DFT results

[r2SCAN] NdCuAg (space group C2/m): density = 8.32 g/cm³, energy above competing phases = 9 meV/atom, states at Fermi level = 0.54 per eV per atom
[r2SCAN] NpCo2Ge2 (space group I4/mmm): density = 10.22 g/cm³, energy above competing phases = -45 meV/atom, cohesive energy = 4.76 eV/atom, states at Fermi level = 0.51 per eV per atom
[r²SCAN+rVV10] Ce5AgSn3 (space group P63/mcm): density = 7.39 g/cm³, energy above competing phases = 16 meV/atom, cohesive energy = 4.57 eV/atom, states at Fermi level = 0.82 per eV per atom
[r²SCAN+rVV10] HfMo (space group Pm-3m): density = 12.69 g/cm³, cohesive energy = 6.29 eV/atom, states at Fermi level = 1.799 per eV per atom
[PBEsol] TiMoC2 (space group R-3m): density = 7.00 g/cm³, energy above competing phases = 103 meV/atom, states at Fermi level = 0.32 per eV per atom
[optB86b-vdW] Si2Se (space group Cmcm): density = 3.27 g/cm³, energy above competing phases = 45 meV/atom
[r²SCAN+rVV10] TaNb3V4O20 (space group Pm): density = 3.56 g/cm³, energy above competing phases = 15 meV/atom, cohesive energy = 6.51 eV/atom
[LDA] tetragonal pentatungsten trisilicide: density = 14.94 g/cm³, energy above competing phases = 26 meV/atom, states at Fermi level = 0.50 per eV per atom; vs observed: density = 14.86 g/cm³ (tetragonal)
[r²SCAN+U] γ-magnesium orthogermanate: density = 4.39 g/cm³, energy above competing phases = -18 meV/atom; vs observed: density = 4.389 g/cm³ (spinel, single crystal, 298 K)
[r²SCAN+U] Ba7YbW16O48 (space group Cm): density = 7.54 g/cm³, energy above competing phases = 86 meV/atom
[r2SCAN] Mg2Ga2Se3S2 (space group P-3m1): density = 4.01 g/cm³, energy above competing phases = 5 meV/atom, cohesive energy = 3.64 eV/atom
[r2SCAN] A15 Nb3Te: density = 9.22 g/cm³, energy above competing phases = 29 meV/atom, cohesive energy = 5.62 eV/atom, states at Fermi level = 0.51 per eV per atom
[r2SCAN] Ce2Si2O7 (cerium pyrosilicate) (space group P21/c): density = 4.80 g/cm³, energy above competing phases = 6 meV/atom, cohesive energy = 6.82 eV/atom; vs observed: density = 4.81 g/cm³ (type G (pseudo-orthorhombic, P21/n), powder, 293 K, pycnometer)
[r²SCAN+rVV10] ZrTiTe3 (space group P21/m): density = 6.48 g/cm³, energy above competing phases = 17 meV/atom, cohesive energy = 4.66 eV/atom, states at Fermi level = 0.46 per eV per atom
[r2SCAN] ScF (scandium(I) fluoride) (space group R-3m): density = 3.76 g/cm³, cohesive energy = 4.43 eV/atom, states at Fermi level = 0.49 per eV per atom
[rev-vdW-DF2] β-PbO (space group Pbcm): density = 9.33 g/cm³, energy above competing phases = -188 meV/atom; vs observed: density = 9.64 g/cm³ (massicot (orthorhombic))